{"compound": "monoclinic LiNbO₃ (lithium niobate)", "space_group": "C2/m", "method": "r2SCAN meta-GGA", "remark": "doubtful: it includes the strain energy of another functional's geometry", "energy relative to the R-3c phase [meV atom⁻¹]": 34.90}